- 4H-SiC (P63mc) doped with antimony to 3.0×10²¹ cm⁻³ (6.25% of the carbon sites), periodic array of neutral dopants, site beside 4 Si (hexagonal), at the undoped r2SCAN lattice, site symmetry 3m, no spin-orbit coupling: TASK on r2SCAN geometries (remark: not checked against measurements; another form is close in energy, and other methods may prefer it; the valence band edge is ill-defined) calculated mean energy of the majority-spin Sb p level in the gap (above the valence band edge) 1.14 eV, calculated bottom of the majority-spin Sb p level in the gap (above the valence band edge) 0.60 eV, calculated top of the majority-spin Sb p level in the gap (above the valence band edge) 1.89 eV, filling of the majority-spin Sb p level in the gap 100 %, share on Sb of the majority-spin Sb p level in the gap 42 %